DFT results

We ran PBEsol with a finer k-mesh on r2SCAN+rVV10 geometries on a slab of Pca2_1 Hf₀.₅Zr₀.₅O₂(111) in contact on both sides with the (111) surface of short-circuited platinum electrodes (film thickness 10 cation planes, chemically ordered alloy, face-centered cubic platinum strained in-plane to match the film, atomically sharp interfaces, single-domain state, P measured from cubic fluorite) (remark: the same calculation in HSE06 missed its lab check; an electrode reconstructed) and found that its n-type Schottky barrier with polarisation pointing away from the interface is 2.13 eV, its conduction-band offset from the electrode Fermi level (P toward the interface) is 2.11 eV, its hole Schottky barrier height with polarization pointing away from the interface is 1.89 eV and its hole Schottky barrier height with polarization pointing toward the interface is 1.91 eV.
We ran harmonic transition-state theory on optB88-vdW//rev-vdW-DF2 on the reaction Ru(CH2CHCHCH2)(PhEt)* → Ru(CH2CHCHCH)(PhEt)* + H* on Ru(0001) precovered with 0.6 PhEt per nm² (1.59 nm² cell, PhEt: ethylbenzene) (remark: the same calculation in rev-vdW-DF2 missed its lab check on clean surfaces' barriers; a bond is so stretched that an adsorbate may be little more than its pieces; may be too fast, as any rise to the separated fragments isn't counted) and found that its log10(k_f/s⁻¹) at 200 °C is 9.4, its log10(k_f/s⁻¹) at 300 °C is 9.9 and its log10(k_f/s⁻¹) at 400 °C is 10.2.
When a Cl atom (bonded to Si) of intact adsorbed SiH2Cl2 on β-Si₃N₄ (10-10) surface without adsorbates (adsorbed at a surface density of 0.76 × 10¹⁴ per cm²) is calculated with PBEsol ΔSCF on r2SCAN+rVV10 geometries (remark: its lab check passed, but had no case like this; at best metastable, as a reacted form is lower), the Cl 2p3/2 core-level binding energy (CLBE, from the surface's pre-adsorption vacuum level, aligned to one measured peak) is 206.21 eV.
When 1H-MoS₂ monolayer (free-standing) with two nearest-possible S vacancies on opposite faces, plus one O atom is calculated with RPBE-D3(0) on r2SCAN+rVV10 geometries (remark: barely checked against measurements), the adsorption energy at the most favorable site (isolated-atom reference, positive if exothermic) is 6.71 eV, the E_ads(½ O₂) at the deepest site is -3.83 eV and the ΔE vs a pristine-sheet adatom (deepest site) is -3.30 eV.